Computed values

compound, space group, system, theory, remark, Fermi contact term for ⁶⁹Ga [MHz], ⁶⁹Ga anisotropic hyperfine parameter b (A∥ = a + 2b) [MHz]
wurtzite GaN, P63mc, "Cd on Ga's site next to Ge on Ga's site, charge +1, spin 1/2, about C1 symmetry, nucleus: Ga with 4 N at 1.93 to 1.95 Å, 1.95 Å from the atom with the most spin, the lower in isotropic coupling's size of 2 such", HSE06, the isotropic part lacks core polarization, -85.8, 1.32
β-Ga2O3, -, "pair made of a Be dopant on a Ga site and a Li dopant on a Ga site (Be_Ga–Li_Ga), charge 0, spin 1/2, on the Ga site with 4 O at a mean 1.84 Å and the Ga site with 4 O at a mean 1.84 Å, about C1 symmetry, nucleus: Ga with 6 O at 1.94 to 2.08 Å, 1.96 Å from the atom with the most spin", DD-PBE0 on HSE06 geometries, the isotropic part lacks core polarization, -59.7, 0.53